Task: estimate the PBEsol on rescaled r²SCAN geometries result for H migration by the interstitial mechanism in Ir [Fm-3m] (remark: the same calculation in r2SCAN missed its lab check on activation energies).
Answer: 3D migration energy barrier E$_{m}$ without zero-point correction 0.45 eV and activation energy for three-dimensional migration including r2SCAN zero-point energy 0.57 eV

Task: estimate the r2SCAN meta-GGA result for O$_{i}$ diffusion in Al$_{2}$Au [Fm-3m] (remark: not checked against measurements).
Answer: 3D migration energy barrier E$_{m}$ without zero-point correction 0.29 eV and ZPE-corrected migration barrier for 3D diffusion 0.27 eV

Q: What does r²SCAN+rVV10 on rescaled r²SCAN geometries give for Br$_{i}$ diffusion in Rh [Fm-3m] (remark: not checked against measurements; the small cell strains the interstitial, raising its energy; the small cell strains the saddle, raising its energy)?
A: The 3D migration energy barrier E$_{m}$ without zero-point correction is 1.33 eV and the activation energy for three-dimensional migration including r2SCAN zero-point energy is 1.31 eV.

Q: What does r²SCAN+rVV10 on rescaled r²SCAN geometries give for F$_{i}$ diffusion in Al$_{3}$Sc [Pm-3m] (remark: not checked against measurements)?
A: The 3D migration energy barrier E$_{m}$ without zero-point correction is 0.60 eV and the activation energy for three-dimensional migration including r2SCAN zero-point energy is 0.59 eV.